DFT results

* Sb (space group I41/amd): r2SCAN meta-GGA density of states N(E) averaged over approximately EF ± 0.4 eV 0.516 states/eV per atom
* tetragonal Nb₅Si₃ (pentaniobium trisilicide) (space group I4/mcm), +3% (001) biaxial strain: optB88-vdW density of states N(E) averaged over approximately EF ± 0.4 eV 0.466 states/eV per atom
* monoclinic Nb₃CN₂ (space group C2/m), -2.25% (001) biaxial strain: DFT (PBE) density of states N(E) averaged over approximately EF ± 0.4 eV 0.418 states/eV per atom, energy relative to the unstrained structure 18.96 meV atom⁻¹, mean biaxial stress (tension positive) -11.79 GPa
* TaMo3Se8 (space group P-6m2), -0.8% biaxial strain in the (0001) plane: PBE+D3(BJ) (remark: doubtful) density of states N(E) averaged over approximately EF ± 0.4 eV 0.206 states/eV per atom
* monoclinic tin cadmium selenide (Sn₃CdSe₄) (space group C2/m): vdW-DF-C09 density of states N(E) averaged over approximately EF ± 0.4 eV 0.086 states/eV per atom
* Zr10Al6O (space group P-31m): DFT (PBE) density of states N(E) averaged over approximately EF ± 0.4 eV 0.869 states/eV per atom
* Ag9InBi2 (space group P-6m2): revPBE density of states N(E) averaged over approximately EF ± 0.4 eV 0.323 states/eV per atom
* monoclinic Si₇C (space group C2/m), +2.25% (001) biaxial strain: WC density of states N(E) averaged over approximately EF ± 0.4 eV 0.089 states/eV per atom
* trigonal Ga₃AlPb₄Si₄H₄ (space group P3m1): DFT (PBEsol) density of states N(E) averaged over approximately EF ± 0.4 eV 0.186 states/eV per atom
* rhombohedral ruthenium cobalt silicide (RuCo₄Si₁₀) (space group R3̄m), uniaxially strained by -3% along [0001]: DFT (PBE) density of states N(E) averaged over approximately EF ± 0.4 eV 0.390 states/eV per atom, energy relative to the unstrained structure 6.773 meV atom⁻¹, σ_uniaxial (tensile > 0) -5.056 GPa
* Co2NiSi6 (space group Cmmm): DFT (PBEsol) density of states N(E) averaged over approximately EF ± 0.4 eV 0.260 states/eV per atom, ΔE relative to the I4/mmm configuration -3.165 meV atom⁻¹
* orthorhombic ruthenium cobalt nickel silicide (RuCo₂NiSi₈) (space group Pmmm), +0.75% (001) biaxial strain: DFT (PBEsol) density of states N(E) averaged over approximately EF ± 0.4 eV 0.353 states/eV per atom, mean biaxial stress (tension positive) 1.681 GPa